Calculated properties

Task: estimate the r2SCAN result for CoPTe(100) surface (space group #31) (5.4 Å thick).
Answer: WF 4.89 eV

Task: estimate the BEEF-vdW result for V5Cu(010) surface (space group #65) (6.0 Å thick).
Answer: WF 4.91 eV

Task: estimate the r2SCAN+D3(BJ) result for the (001) surface of SrN (space group C2/m) (13.3 Å film).
Answer: WF 1.69 eV

Q: What does HSEsol give for the (001) surface of TiGa2 (space group I41/amd) (18.1 Å film)?
A: The WF is 4.12 eV.

Q: What does LDA give for the (001) surface of PdNi2Sn4 (space group C2/m) (10.1 Å film)?
A: The WF is 4.34 eV.

Task: estimate the HSE06 result for ordered Ba0.75Sr0.25(001) surface (space group #63) (13.7 Å thick).
Answer: WF 2.41 eV

Q: What does SCAN+rVV10 give for Sr5MgIn4(110) surface (space group #123) (11.4 Å thick)?
A: The WF is 3.01 eV.

Q: What does HSE06 give for VMo2(010) surface (space group #11) (10.9 Å thick)?
A: The WF is 4.62 eV.

Q: What does PBEsol give for MgPd2As(001) surface (space group #63) (10.8 Å thick)?
A: The WF is 4.20 eV.

Task: estimate the r2SCAN result for RuRh4Pt4(100) surface (space group #139) (8.2 Å thick).
Answer: WF 4.75 eV

Task: estimate the PBEsol result for a (11-20) film of SrIrNiZn (about 8 Å thick).
Answer: WF 3.95 eV

Q: What does optB88-vdW give for IrPdSi2(001) surface (space group #11) (12.1 Å thick)?
A: The WF is 4.62 eV.